Relaxed structures from a DFT study of these cases:
- S on Si's site with added H near the interface of pseudomorphic Si0.75Ge0.25 on Si(001)
- S on Si's site near the interface of pseudomorphic Si0.75Ge0.25 on Si(001)

They can include metastable forms and reference structures, such as a clean host or a free molecule. Learned potentials proposed many of the starting structures, and made any amorphous part.

A periodic cell (Ge30SSi209, charge +1, net moment 1 μB), relaxed in r2SCAN:
240
Lattice="12.174 0 0 0 12.174 0 0 0 32.9198" pbc="T T T"
Si 7.928 0.587 0.695
Si 11.573 1.847 0.697
Si 3.048 3.022 0.712
Si 6.688 4.275 0.693
Ge 10.354 5.469 0.717
Si 1.84 6.678 0.711
Si 5.478 7.915 0.707
Ge 9.131 9.125 0.717
Ge 0.639 10.302 0.693
Si 4.279 11.554 0.713
Ge 0.028 0.018 2.091
Si 3.674 1.203 2.079
Ge 7.321 2.43 2.087
Si 10.983 3.628 2.108
Si 2.421 4.842 2.061
Si 6.117 6.098 2.057
Si 9.764 7.301 2.125
Si 1.246 8.475 2.11
Si 4.868 9.729 2.087
Si 8.492 10.965 2.097
Ge 4.263 5.484 3.44
Si 7.924 6.695 3.439
Si 1.884 0.593 3.469
Si 5.481 1.78 3.466
Si 9.178 3.017 3.475
Si 0.623 4.263 3.461
Si 11.601 7.883 3.478
Si 3.057 9.126 3.473
Si 6.682 10.339 3.46
Ge 10.333 11.548 3.507
Si 3.63 7.305 4.844
Si 7.307 8.504 4.788
Si 11.013 9.691 4.847
Si 2.487 10.962 4.837
Si 6.099 12.156 4.845
Si 9.743 1.23 4.889
Ge 1.242 2.421 4.863
Ge 4.885 3.612 4.877
Ge 8.547 4.861 4.855
Si 0.03 6.068 4.856
Si 7.902 0.629 6.213
Si 10.405 5.447 6.239
Si 1.847 6.666 6.235
Ge 5.495 7.869 6.208
Ge 9.151 9.068 6.189
Si 4.278 11.598 6.223
Si 11.573 1.793 6.252
Si 3.055 3.035 6.292
Si 6.72 4.235 6.265
Ge 0.668 10.33 6.261
Si 0.031 0.005 7.647
Si 3.681 1.218 7.639
Si 7.317 2.417 7.621
Si 11.008 3.623 7.599
Si 2.454 4.865 7.634
Si 6.101 6.038 7.625
Si 9.742 7.24 7.594
Si 1.275 8.457 7.639
Ge 4.902 9.761 7.616
Ge 8.573 10.967 7.594
Si 9.185 2.982 8.937
Si 1.862 0.604 9.002
Si 5.505 1.836 9.016
Si 0.634 4.241 8.995
Si 4.292 5.424 9.005
Si 7.924 6.646 8.961
Ge 11.557 7.908 8.988
Si 6.741 10.346 8.982
Si 10.396 11.557 9.018
Ge 3.089 9.084 9.096
Si 8.573 4.803 10.259
Si 12.169 6.057 10.345
Ge 7.331 8.502 10.34
Si 9.75 1.195 10.356
Si 1.269 2.431 10.362
Si 4.862 3.643 10.415
Si 10.958 9.746 10.404
Si 2.392 10.951 10.391
Ge 6.127 12.157 10.385
Ge 3.721 7.157 10.545
Si 6.812 4.169 11.649
Ge 11.597 1.783 11.742
Ge 10.327 5.492 11.727
Si 7.958 0.626 11.771
Si 3.044 3.016 11.789
Si 1.732 6.635 11.777
Si 9.125 9.159 11.769
Si 0.607 10.328 11.774
Ge 4.255 11.453 11.779
S 6.93 6.261 12.586
Si 4.941 7.202 12.664
Si 3.622 1.166 13.147
Si 7.321 2.436 13.147
Si 2.32 4.827 13.144
Si 9.81 7.372 13.125
Si 1.266 8.522 13.126
Si 8.53 10.972 13.148
Ge 10.929 3.639 13.164
Si 0.004 12.125 13.164
Ge 4.894 9.568 13.272
Si 4.066 5.706 14.418
Si 1.807 0.591 14.52
Ge 5.445 1.87 14.513
Si 9.09 3.054 14.537
Si 0.57 4.244 14.546
Si 8.066 6.729 14.534
Ge 11.61 7.975 14.534
Si 10.345 11.557 14.519
Si 2.964 9.169 14.622
Si 6.733 10.371 14.553
Si 4.866 3.838 15.773
Si 6.059 0.008 15.913
Ge 9.711 1.215 15.917
Ge 1.21 2.43 15.92
Si 8.495 4.865 15.902
Ge 12.168 6.08 15.941
Si 7.265 8.517 15.885
Si 10.929 9.781 15.931
Si 2.377 10.998 15.939
Si 3.531 7.355 15.98
Si 3.087 3.139 17.22
Si 6.65 4.308 17.24
Si 7.858 0.604 17.296
Si 11.543 1.836 17.32
Si 10.3 5.487 17.293
Si 5.432 7.921 17.258
Si 9.106 9.113 17.265
Si 0.566 10.381 17.306
Si 4.231 11.586 17.27
Si 1.785 6.719 17.373
Si 3.657 1.279 18.596
Si 7.263 2.464 18.613
Si 6.062 6.113 18.635
Si 4.845 9.756 18.629
Si 8.486 10.947 18.636
Si 12.144 0.02 18.674
Si 10.925 3.666 18.653
Si 2.425 4.878 18.666
Si 9.713 7.313 18.653
Si 1.174 8.562 18.679
Si 1.826 0.652 19.979
Si 5.46 1.85 19.997
Si 9.09 3.058 19.994
Si 0.586 4.272 20.009
Si 4.25 5.496 20.014
Si 7.884 6.712 20.007
Si 11.53 7.93 20.025
Si 3.026 9.153 20.007
Si 6.667 10.352 20.004
Si 10.311 11.567 20.008
Si 6.069 0.017 21.356
Si 9.703 1.228 21.357
Si 1.198 2.449 21.367
Si 4.857 3.668 21.37
Si 8.498 4.882 21.364
Si 12.158 6.1 21.369
Si 3.636 7.324 21.368
Si 7.281 8.534 21.372
Si 10.926 9.754 21.38
Si 2.429 10.993 21.351
Si 7.891 0.617 22.727
Si 11.541 1.832 22.716
Si 3.027 3.059 22.726
Si 6.681 4.27 22.733
Si 10.33 5.485 22.724
Si 1.812 6.71 22.727
Si 5.461 7.924 22.733
Si 9.106 9.14 22.738
Si 0.598 10.37 22.713
Si 4.249 11.583 22.724
Si 12.158 0.011 24.084
Si 3.639 1.232 24.087
Si 7.291 2.442 24.091
Si 10.942 3.658 24.084
Si 2.423 4.883 24.088
Si 6.074 6.097 24.092
Si 9.726 7.31 24.088
Si 1.207 8.541 24.08
Si 4.857 9.755 24.087
Si 8.504 10.968 24.094
Si 1.813 0.619 25.444
Si 5.466 1.833 25.45
Si 9.121 3.045 25.449
Si 0.597 4.267 25.445
Si 4.25 5.484 25.45
Si 11.556 7.922 25.443
Si 3.033 9.142 25.445
Si 10.337 11.572 25.449
Si 7.904 6.698 25.451
Si 6.682 10.355 25.453
Si 6.077 0.006 26.812
Si 9.734 1.223 26.814
Si 1.211 2.443 26.81
Si 4.863 3.657 26.81
Si 8.514 4.87 26.811
Si 12.167 6.094 26.806
Si 3.645 7.313 26.805
Si 7.3 8.526 26.809
Si 10.95 9.744 26.809
Si 2.427 10.967 26.806
Si 7.906 0.609 28.171
Si 11.563 1.831 28.174
Si 3.041 3.046 28.171
Si 6.689 4.258 28.173
Si 10.343 5.476 28.169
Si 1.823 6.699 28.166
Si 5.475 7.911 28.165
Si 9.127 9.133 28.171
Si 0.606 10.351 28.167
Si 4.253 11.569 28.172
Si 0.004 0.002 29.529
Si 3.652 1.222 29.536
Si 7.3 2.432 29.536
Si 10.957 3.655 29.539
Si 2.436 4.874 29.529
Si 6.079 6.084 29.529
Si 9.734 7.301 29.527
Si 1.22 8.525 29.528
Si 4.872 9.736 29.523
Si 8.522 10.959 29.533
Si 1.83 0.606 30.895
Si 5.479 1.821 30.904
Si 9.128 3.036 30.895
Si 0.619 4.262 30.894
Si 4.259 5.475 30.899
Si 7.905 6.691 30.886
Si 11.566 7.905 30.879
Si 3.055 9.121 30.889
Si 6.695 10.344 30.889
Si 10.354 11.569 30.889
Si 8.502 4.862 32.243
Si 0.026 6.095 32.248
Si 7.282 8.51 32.245
Si 10.96 9.731 32.225
Si 2.479 10.956 32.24
Si 9.75 1.214 32.263
Si 1.226 2.434 32.257
Si 4.864 3.648 32.265
Si 3.656 7.3 32.266
Si 6.097 12.164 32.262

A periodic cell (Ge30SSi209), relaxed in r2SCAN:
240
Lattice="12.174 0 0 0 12.174 0 0 0 32.9198" pbc="T T T"
Si 7.921 0.586 0.692
Si 11.569 1.842 0.697
Si 3.044 3.019 0.714
Si 6.685 4.273 0.694
Ge 10.348 5.462 0.719
Si 1.832 6.67 0.709
Si 5.475 7.913 0.709
Ge 9.126 9.122 0.716
Ge 0.633 10.297 0.692
Si 4.277 11.551 0.714
Ge 0.021 0.012 2.089
Si 3.671 1.199 2.079
Ge 7.316 2.429 2.088
Si 10.973 3.619 2.11
Si 2.412 4.837 2.062
Si 6.111 6.095 2.059
Si 9.756 7.297 2.122
Si 1.233 8.464 2.104
Si 4.863 9.724 2.088
Si 8.481 10.964 2.091
Ge 4.255 5.479 3.44
Si 7.918 6.694 3.44
Si 1.878 0.588 3.462
Si 5.477 1.78 3.466
Si 9.169 3.01 3.483
Si 0.61 4.259 3.46
Si 11.588 7.88 3.477
Si 3.044 9.113 3.461
Si 6.678 10.336 3.463
Ge 10.318 11.551 3.5
Si 3.62 7.301 4.841
Si 7.304 8.5 4.793
Si 10.985 9.694 4.836
Si 2.471 10.946 4.82
Si 6.096 12.156 4.843
Si 9.729 1.222 4.9
Ge 1.227 2.413 4.857
Ge 4.876 3.609 4.877
Ge 8.54 4.862 4.856
Si 0.012 6.063 4.857
Si 7.893 0.616 6.231
Si 1.831 6.664 6.225
Ge 5.488 7.863 6.205
Ge 9.144 9.065 6.203
Ge 0.634 10.346 6.233
Si 4.263 11.582 6.192
Si 11.56 1.8 6.256
Si 3.038 3.027 6.281
Si 6.715 4.232 6.262
Si 10.393 5.447 6.25
Si 0.009 0.009 7.645
Si 3.656 1.189 7.6
Si 7.311 2.419 7.622
Si 10.986 3.622 7.614
Si 2.436 4.859 7.62
Si 6.089 6.034 7.625
Si 9.733 7.235 7.614
Si 1.228 8.474 7.594
Ge 4.891 9.761 7.603
Ge 8.541 10.948 7.628
Si 1.844 0.61 8.991
Si 5.474 1.814 8.96
Si 9.158 3.005 8.967
Si 0.622 4.248 8.997
Si 4.27 5.419 8.983
Si 7.918 6.628 8.969
Ge 11.563 7.9 9.002
Ge 3.03 9.12 9.019
Si 6.707 10.322 9.023
Si 10.381 11.563 9.027
Si 4.863 3.599 10.344
Si 8.527 4.813 10.308
Ge 6.124 0.01 10.381
Si 9.737 1.204 10.368
Si 1.262 2.439 10.359
Si 0.027 6.058 10.381
Ge 3.67 7.221 10.431
Ge 7.331 8.459 10.4
Si 10.961 9.749 10.408
Si 2.387 10.968 10.383
Si 6.754 4.085 11.573
Ge 11.596 1.792 11.743
Ge 10.317 5.496 11.729
Si 7.954 0.623 11.787
Si 3.058 3.046 11.752
Si 1.8 6.667 11.795
Si 5.485 7.904 11.815
Si 9.146 9.156 11.779
Si 0.609 10.336 11.772
Ge 4.229 11.569 11.767
Si 7.331 2.45 13.114
Si 2.476 4.869 13.137
Si 9.666 7.323 13.125
Si 1.221 8.517 13.128
Si 3.617 1.24 13.153
Ge 10.974 3.662 13.174
Ge 4.872 9.716 13.221
Si 8.532 10.965 13.153
Si 0.011 12.133 13.162
S 6.067 6.135 13.264
Si 1.827 0.581 14.517
Ge 5.484 1.851 14.52
Si 9.095 3.084 14.527
Si 0.673 4.266 14.524
Ge 11.522 7.939 14.515
Si 10.35 11.561 14.517
Si 4.191 5.522 14.613
Si 7.929 6.777 14.604
Si 2.991 9.119 14.564
Si 6.732 10.385 14.562
Si 6.082 0.005 15.927
Ge 9.714 1.233 15.906
Ge 1.231 2.423 15.917
Si 4.888 3.699 15.915
Si 8.49 4.892 15.897
Ge 0.016 6.076 15.926
Si 3.633 7.341 15.946
Si 7.293 8.572 15.938
Si 10.933 9.777 15.924
Si 2.42 10.957 15.911
Si 7.88 0.611 17.307
Si 11.553 1.84 17.311
Si 3.076 3.074 17.287
Si 6.696 4.284 17.287
Si 10.312 5.484 17.279
Si 1.84 6.715 17.326
Si 5.47 7.944 17.29
Si 9.128 9.149 17.296
Si 0.594 10.366 17.28
Si 4.249 11.569 17.272
Si 3.661 1.23 18.64
Si 6.082 6.109 18.647
Si 9.731 7.316 18.645
Si 12.165 0.011 18.654
Si 7.296 2.45 18.651
Si 10.936 3.667 18.652
Si 2.44 4.878 18.661
Si 1.206 8.548 18.658
Si 4.858 9.76 18.656
Si 8.511 10.969 18.666
Si 1.826 0.626 20.001
Si 5.476 1.836 20.015
Si 9.12 3.051 20.017
Si 0.599 4.274 20.005
Si 4.263 5.492 20.017
Si 7.907 6.71 20.011
Si 11.556 7.924 20.011
Si 3.034 9.149 20.016
Si 6.686 10.357 20.02
Si 10.341 11.575 20.017
Si 6.085 0.011 21.376
Si 9.734 1.226 21.377
Si 1.21 2.446 21.366
Si 4.867 3.661 21.374
Si 8.514 4.88 21.371
Si 12.17 6.098 21.37
Si 3.647 7.318 21.372
Si 7.297 8.531 21.376
Si 10.947 9.747 21.375
Si 2.43 10.975 21.371
Si 7.911 0.613 22.737
Si 11.563 1.834 22.733
Si 3.037 3.053 22.729
Si 6.694 4.266 22.735
Si 10.345 5.485 22.73
Si 1.823 6.704 22.731
Si 5.473 7.92 22.735
Si 9.124 9.137 22.737
Si 0.604 10.357 22.73
Si 4.257 11.576 22.733
Si 12.169 0.006 24.093
Si 3.647 1.227 24.091
Si 7.303 2.439 24.095
Si 10.954 3.659 24.092
Si 2.431 4.876 24.092
Si 6.083 6.092 24.094
Si 9.736 7.308 24.093
Si 1.214 8.53 24.091
Si 4.866 9.747 24.093
Si 8.518 10.961 24.098
Si 1.823 0.614 25.452
Si 5.475 1.828 25.451
Si 9.13 3.044 25.453
Si 0.607 4.265 25.453
Si 4.258 5.479 25.452
Si 7.912 6.695 25.453
Si 11.564 7.915 25.452
Si 3.041 9.135 25.451
Si 6.692 10.349 25.456
Si 10.346 11.568 25.456
Si 6.082 0.001 26.814
Si 9.738 1.219 26.817
Si 1.216 2.439 26.814
Si 4.868 3.652 26.812
Si 8.519 4.867 26.814
Si 12.172 6.089 26.815
Si 3.65 7.306 26.809
Si 7.305 8.521 26.812
Si 10.957 9.74 26.814
Si 2.434 10.96 26.812
Si 7.91 0.606 28.173
Si 11.567 1.827 28.177
Si 3.046 3.042 28.174
Si 6.693 4.255 28.175
Si 10.346 5.472 28.174
Si 1.828 6.696 28.172
Si 5.479 7.907 28.168
Si 9.131 9.129 28.173
Si 0.611 10.346 28.172
Si 4.258 11.564 28.175
Si 3.653 1.217 29.538
Si 7.3 2.428 29.538
Si 10.957 3.649 29.541
Si 2.438 4.869 29.532
Si 6.08 6.08 29.532
Si 9.735 7.297 29.529
Si 1.222 8.52 29.533
Si 4.874 9.731 29.526
Si 8.523 10.955 29.534
Si 0.006 12.171 29.532
Si 1.83 0.602 30.898
Si 5.478 1.819 30.906
Si 9.127 3.032 30.897
Si 0.618 4.256 30.894
Si 4.259 5.472 30.902
Si 7.905 6.688 30.887
Si 11.566 7.9 30.881
Si 3.056 9.118 30.892
Si 6.695 10.341 30.89
Si 10.354 11.565 30.889
Si 8.499 4.857 32.243
Si 0.02 6.086 32.248
Si 7.279 8.506 32.245
Si 10.957 9.727 32.224
Si 2.477 10.952 32.243
Si 9.746 1.209 32.263
Si 1.224 2.429 32.259
Si 4.861 3.644 32.268
Si 3.653 7.295 32.269
Si 6.093 12.161 32.26

A periodic cell (Ge30SSi209, charge +2), relaxed in HSE06:
240
Lattice="12.174 0 0 0 12.174 0 0 0 32.9198" pbc="T T T"
Si 7.916 0.598 0.682
Si 11.564 1.855 0.687
Si 3.037 3.031 0.706
Si 6.679 4.288 0.683
Ge 10.343 5.473 0.71
Si 1.83 6.685 0.705
Si 5.468 7.928 0.7
Ge 9.12 9.136 0.708
Ge 0.63 10.307 0.685
Si 4.269 11.566 0.711
Si 6.107 6.111 2.046
Ge 0.014 0.026 2.082
Si 3.658 1.215 2.077
Ge 7.31 2.443 2.076
Si 10.968 3.631 2.103
Si 2.404 4.849 2.053
Si 9.753 7.31 2.114
Si 1.232 8.48 2.105
Si 4.856 9.74 2.081
Si 8.472 10.979 2.084
Ge 4.248 5.498 3.427
Si 7.912 6.71 3.427
Si 1.863 0.612 3.465
Si 5.469 1.795 3.454
Si 9.163 3.024 3.473
Si 0.602 4.276 3.454
Si 11.582 7.894 3.471
Si 3.041 9.14 3.462
Si 6.669 10.355 3.455
Ge 10.308 11.569 3.494
Si 6.089 0.004 4.835
Ge 8.533 4.878 4.844
Si 0.004 6.077 4.849
Si 3.608 7.319 4.83
Si 7.297 8.517 4.777
Si 10.981 9.708 4.824
Si 2.471 10.979 4.823
Si 9.718 1.241 4.896
Ge 1.204 2.436 4.867
Ge 4.866 3.626 4.867
Si 7.883 0.636 6.225
Si 10.383 5.462 6.244
Si 1.822 6.682 6.215
Ge 5.48 7.884 6.189
Ge 9.136 9.08 6.191
Ge 0.628 10.368 6.223
Si 4.265 11.625 6.201
Si 11.528 1.827 6.274
Si 3.029 3.048 6.278
Si 6.707 4.249 6.251
Si 0 0.029 7.64
Si 3.656 1.234 7.625
Si 7.303 2.442 7.614
Si 10.951 3.656 7.641
Si 2.419 4.875 7.611
Si 6.079 6.051 7.607
Si 9.73 7.25 7.604
Si 1.215 8.492 7.581
Ge 4.886 9.785 7.588
Ge 8.542 10.967 7.615
Si 7.904 6.649 8.948
Si 1.835 0.626 8.987
Si 5.489 1.856 8.983
Si 9.114 3.025 9
Si 0.613 4.263 8.995
Si 4.26 5.441 8.963
Ge 11.554 7.921 8.996
Ge 3.018 9.15 8.999
Si 6.702 10.354 9.002
Si 10.377 11.58 9.02
Si 1.25 2.448 10.35
Si 8.504 4.876 10.348
Ge 6.119 0.027 10.379
Si 9.736 1.217 10.368
Si 4.834 3.656 10.378
Si 0.027 6.077 10.368
Ge 3.64 7.235 10.403
Ge 7.345 8.489 10.373
Si 10.957 9.769 10.403
Si 2.369 10.981 10.375
Ge 11.596 1.792 11.744
Si 6.706 4.205 11.712
Ge 10.337 5.505 11.736
Ge 4.223 11.559 11.75
Si 7.949 0.65 11.777
Si 3.041 3.024 11.759
Si 1.791 6.675 11.795
Si 5.478 7.918 11.761
Si 9.139 9.194 11.778
Si 0.601 10.344 11.771
Si 2.453 4.856 13.116
Si 9.691 7.349 13.104
Si 1.211 8.521 13.124
Si 3.612 1.216 13.155
Si 7.331 2.461 13.167
Ge 10.985 3.661 13.176
S 6.094 6.062 13.162
Ge 4.869 9.707 13.227
Si 8.526 10.998 13.16
Si 0.01 12.132 13.167
Si 1.824 0.567 14.524
Ge 5.472 1.814 14.531
Si 9.125 3.072 14.546
Si 0.671 4.26 14.543
Ge 11.531 7.943 14.532
Si 10.354 11.561 14.524
Si 4.215 5.461 14.57
Si 7.953 6.725 14.568
Si 2.984 9.108 14.56
Si 6.735 10.376 14.557
Ge 9.721 1.216 15.926
Ge 1.234 2.41 15.927
Si 4.904 3.665 15.932
Si 8.499 4.862 15.915
Ge 0.019 6.071 15.935
Si 3.668 7.325 15.916
Si 7.282 8.543 15.915
Si 10.938 9.779 15.932
Si 2.424 10.946 15.916
Si 6.083 12.152 15.945
Si 7.88 0.595 17.316
Si 11.559 1.829 17.326
Si 3.072 3.066 17.302
Si 6.7 4.276 17.308
Si 10.322 5.478 17.298
Si 1.865 6.69 17.312
Si 5.48 7.921 17.294
Si 9.132 9.119 17.282
Si 0.601 10.358 17.285
Si 4.246 11.556 17.282
Si 3.667 1.22 18.645
Si 1.23 8.533 18.644
Si 7.299 2.435 18.661
Si 10.938 3.655 18.663
Si 2.447 4.87 18.673
Si 6.087 6.099 18.662
Si 9.737 7.306 18.655
Si 4.863 9.746 18.656
Si 8.507 10.941 18.656
Si 12.172 12.172 18.663
Si 1.83 0.619 20.006
Si 5.477 1.827 20.022
Si 9.122 3.04 20.024
Si 0.601 4.269 20.012
Si 4.267 5.484 20.029
Si 7.914 6.702 20.021
Si 11.575 7.911 20.004
Si 3.043 9.137 20.018
Si 6.689 10.343 20.021
Si 10.342 11.554 20.011
Si 6.088 0 21.378
Si 9.734 1.208 21.373
Si 1.213 2.439 21.369
Si 4.87 3.653 21.382
Si 8.518 4.87 21.378
Si 0.001 6.091 21.375
Si 3.651 7.312 21.38
Si 7.301 8.522 21.383
Si 10.959 9.734 21.37
Si 2.438 10.968 21.372
Si 7.913 0.605 22.737
Si 11.562 1.824 22.729
Si 3.037 3.049 22.733
Si 6.695 4.261 22.74
Si 10.347 5.48 22.732
Si 1.825 6.7 22.736
Si 5.476 7.914 22.741
Si 9.133 9.129 22.734
Si 0.609 10.353 22.728
Si 4.261 11.569 22.736
Si 12.172 0.002 24.091
Si 3.649 1.222 24.092
Si 7.305 2.433 24.095
Si 10.955 3.651 24.09
Si 2.432 4.873 24.094
Si 6.085 6.087 24.097
Si 9.739 7.303 24.094
Si 1.216 8.528 24.092
Si 4.869 9.743 24.095
Si 8.524 10.955 24.096
Si 1.824 0.612 25.451
Si 5.476 1.827 25.45
Si 9.13 3.042 25.452
Si 0.606 4.263 25.451
Si 4.258 5.478 25.453
Si 7.914 6.694 25.453
Si 11.564 7.916 25.452
Si 3.042 9.134 25.451
Si 6.696 10.347 25.453
Si 10.349 11.567 25.454
Si 6.084 0 26.81
Si 9.739 1.219 26.815
Si 1.216 2.438 26.812
Si 4.868 3.652 26.81
Si 8.519 4.866 26.812
Si 12.172 6.088 26.811
Si 3.65 7.306 26.807
Si 7.306 8.521 26.811
Si 10.956 9.741 26.812
Si 2.434 10.961 26.809
Si 7.909 0.609 28.169
Si 11.567 1.831 28.174
Si 3.045 3.046 28.17
Si 6.691 4.258 28.171
Si 10.345 5.475 28.169
Si 1.826 6.699 28.168
Si 5.478 7.91 28.164
Si 9.13 9.133 28.171
Si 0.61 10.35 28.168
Si 4.258 11.567 28.171
Si 0.005 0.002 29.527
Si 3.652 1.221 29.532
Si 7.298 2.432 29.532
Si 10.956 3.655 29.537
Si 2.436 4.874 29.526
Si 6.078 6.084 29.526
Si 9.733 7.301 29.524
Si 1.22 8.525 29.528
Si 4.872 9.736 29.52
Si 8.52 10.961 29.531
Si 1.828 0.61 30.891
Si 5.474 1.827 30.899
Si 9.124 3.039 30.889
Si 0.616 4.266 30.889
Si 4.255 5.48 30.896
Si 7.901 6.697 30.88
Si 11.563 7.908 30.874
Si 3.054 9.125 30.885
Si 6.69 10.35 30.885
Si 10.351 11.574 30.882
Si 8.494 4.867 32.233
Si 0.02 6.098 32.242
Si 7.273 8.516 32.237
Si 10.952 9.736 32.215
Si 2.475 10.961 32.235
Si 9.743 1.219 32.255
Si 1.22 2.438 32.25
Si 4.855 3.653 32.26
Si 3.649 7.305 32.263
Si 6.086 12.171 32.255
